We ran HSEsol on K$_3$O$_4$Cl (space group I4/mmm) and found that its softest optical mode frequency at q = 0 (negative if unstable) is 28.68 cm⁻¹.
We ran GGA-PBEsol on Hf2W3Mn (space group R-3m) and found that its softest optical mode frequency at q = 0 (negative if unstable) is 113.5 cm⁻¹.
When Ag$_2$La$_3$In (space group P4/mmm) is calculated with SevenNet-0 (machine-learned potential), the softest optical mode frequency at q = 0 (negative if unstable) is 32.29 cm⁻¹.
We ran r²SCAN on Ag$_2$ZnGeSe$_4$ (space group I-4) and found that its softest optical mode frequency at q = 0 (negative if unstable) is 20.60 cm⁻¹, its average lattice thermal conductivity at 300 K is 0.681 W m⁻¹ K⁻¹, its κ$_{ph}$(300 K) perpendicular to the c axis is 0.699 W m⁻¹ K⁻¹, its c-axis component of the lattice thermal conductivity tensor at 300 K is 0.644 W m⁻¹ K⁻¹ and its average κ$_L$ at 300 K (isotopically pure) is 0.682 W m⁻¹ K⁻¹.
When CoNiIr4 (space group P4/mmm) is calculated with HSE (remark: doubtful), the softest optical mode frequency at q = 0 (negative if unstable) is 61.26 cm⁻¹.
We ran SG4 on YCuZn4 (space group R3m) and found that its softest optical mode frequency at q = 0 (negative if unstable) is 79.05 cm⁻¹.
We ran MACE-MPA-0 (machine-learned potential) on In$_4$NAs$_3$ (space group Amm2) ((001) plane strained biaxially by -2.25%) and found that its softest optical mode frequency at q = 0 (negative if unstable) is 42.67 cm⁻¹.
We ran PET-MAD-S 1.6 (machine-learned potential) on LiAsF$_6$ (space group Fm-3m) (in the LiPF$_6$ lattice) and found that its softest optical mode frequency at q = 0 (negative if unstable) is -112.7 cm⁻¹.
We ran GGA-PBEsol on LuScV$_2$O$_8$ (space group I-4) and found that its softest optical mode frequency at q = 0 (negative if unstable) is 138.0 cm⁻¹.
When BeZn$_4$SeTe$_4$ (space group Imm2) is calculated with GGA-PBEsol, the softest optical mode frequency at q = 0 (negative if unstable) is 45.39 cm⁻¹, the average high-frequency dielectric constant is 8.504 and the directionally averaged long-wavelength refractive index is 2.916.
We ran optPBE-vdW on TeSe$_2$ (space group C2) (+1.6% strain along the [010] axis, no transverse cell relaxation) (remark: doubtful: it relaxed to a cell whose proportions differ from the given one's by over 8%) and found that its softest optical mode frequency at q = 0 (negative if unstable) is 96.64 cm⁻¹.
We ran GGA-PBEsol on Mg2AlGeP (space group P21/m) and found that its softest optical mode frequency at q = 0 (negative if unstable) is 80.85 cm⁻¹.